First-principles data

- Nb (space group Im-3m): PBEsol+DMFT long-time d-shell moment in the paramagnet (maximum over sites) 0.162 Bohr magnetons, maximum instantaneous local moment of a d shell 1.745 Bohr magnetons, quasiparticle mass enhancement 1.120
- TaMoO₅ (space group Pmma): PBEsol+DMFT long-time d-shell moment in the paramagnet (maximum over sites) 0.286 Bohr magnetons, maximum instantaneous local moment of a d shell 1.619 Bohr magnetons, quasiparticle mass enhancement 1.256